First-principles data

rhombohedral ScIn2Ga2N5 (scandium indium gallium nitride) [R3m]
functional: vdW-DF2
calculated band gap: 0.76 eV

tetragonal ZrNiCuSi2 (zirconium nickel copper silicide) [I-4m2]
functional: PBEsol
remark: without LO-TO splitting
ω_max(Γ): 513 cm-1

orthorhombic La2AuGe (lanthanum gold germanide) [Amm2], lattice parameters set to La2RhGe values
functional: HISS
calculated band gap: 0.00 eV

orthorhombic Nb-Rh compound NbRh2 [Cmmm]
functional: r2SCAN
formation enthalpy: -0.55 eV atom⁻¹

orthorhombic germanium ditelluride (GeTe2) [Pbcn], sheared by +6.75% between the [100] and [001] axes
functional: r2SCAN
total energy per atom referenced to zero strain: 10.80 meV atom⁻¹
shear stress: 1.662 GPa

SnCO2Cl [C2/m]
functional: r²SCAN+rVV10
average volume per atom: 17.0 Å^3/atom

wurtzite carborundum
functional: HSE06
calculated band gap: 3.18 eV
experiment: band gap 3.33 eV (2H, indirect)

tetragonal AlBN2 [P-4m2]
functional: PBEsol on HSE06 bands + spin-orbit coupling
spherically averaged electron mobility μn (300 K): 460.8 cm²/Vs
basal-plane electron mobility at 300 K: 463.1 cm²/Vs
electron mobility parallel to c at 300 K: 456.3 cm²/Vs